Q: What does rev-vdW-DF2 give for the reaction Co(NO)* → Co* + NO* on Co/Si-terminated CoSi(100) (remark: an earlier saddle may be higher)?
A: The breaking Co-O bond distance at the TS is 2.57 Å, the transition-state imaginary-mode wavenumber with immobile slab atoms, sign dropped is 89 cm^-1, the q_Bader(ads) at the TS is -0.57 e and the ΔE_ZPE‡ for the forward reaction is -0.02 eV.

Task: estimate the rev-vdW-DF2 result for the reaction Co(CH3C(O)CHC(CH2)O)(acac)* → Co(acac)* + CH3C(O)CHC(CH2)O* on Al/Co-terminated CoAl(110) (acac: acetylacetonate) (remark: the barrier may be far too high, as the path may not begin at the reactant's lowest pose; DFT didn't follow the whole path).
Answer: breaking Co-O bond distance at the TS 1.98 Å, transition-state imaginary-mode wavenumber with immobile slab atoms, sign dropped 45 cm^-1, q_Bader(ads) at the TS -2.06 e and ΔE_ZPE‡ for the forward reaction -0.04 eV

Task: estimate the rev-vdW-DF2 result for Co(CO)4* dissociation into Co(CO)3* and CO* on Co(0001) (remark: it probably has a faster way to split; further bonds break past the saddle).
Answer: breaking Co-O bond distance at the TS 2.48 Å, transition-state imaginary-mode wavenumber with immobile slab atoms, sign dropped 75 cm^-1, q_Bader(ads) at the TS -1.50 e and ΔE_ZPE‡ for the forward reaction 0.00 eV